DFT results

## Ba₂Ta₂O₇ in Cmcm, #63
r2SCAN meta-GGA results
atomic volume: 14.8 Å^3/atom

## Ba₂₄IrO(BO₂)(BO₃)₇P₇ in Cm, #8, (201) surface
r2SCAN meta-GGA results
remark: may be polar
surface energy σ: 0.63 J/m^2